Calculated properties

Pm-3m ScPt(110) on I41/amd ZrSiO4(110) by r²SCAN+rVV10 with HSE06 band edges (remark: this method failed a lab check: a barrier's change between two metals on one substrate) -> electron barrier 1.60 eV, hole barrier 4.89 eV
hexagonal Tm(0001)/hexagonal K₃Bi(0001) Schottky contact by r²SCAN+rVV10 with HSE06 band edges (remark: this method failed a lab check: a barrier's change between two metals on one substrate; 4f levels left out) -> electron barrier -0.62 eV, hole barrier 0.79 eV
hexagonal WC(101̄0)/cubic InSb(100) Schottky contact by r²SCAN+rVV10 with HSE06 band edges (remark: this method failed a lab check: a barrier's change between two metals on one substrate) -> electron barrier -0.06 eV, hole barrier 0.14 eV
La3Sn7 on Ge(001) by r²SCAN with HSE06 band edges (remark: this method failed its lab check) -> electron barrier 0.35 eV, hole barrier 0.31 eV
tetragonal FeNi(101)/trigonal Mg₄Ta₂O₉(0001) Schottky contact by r²SCAN+rVV10 with HSE06 band edges (remark: this method failed a lab check: a barrier's change between two metals on one substrate) -> electron barrier 2.01 eV, hole barrier 3.87 eV
Pm-3m HoTl(111) on P42/mnm GeO2(101) by r²SCAN+rVV10 with HSE06 band edges (remark: this method failed a lab check: a barrier's change between two metals on one substrate; 4f levels left out) -> electron barrier 0.09 eV, hole barrier 3.66 eV
Rh2Sb on Si(111) by r²SCAN with HSE06 band edges (remark: this method failed its lab check) -> electron barrier 0.51 eV, hole barrier 0.61 eV
ScRh contact to AlGaN₂(0001) by r²SCAN with HSE06 band edges (remark: this method failed its lab check) -> electron barrier 1.32 eV, hole barrier 2.86 eV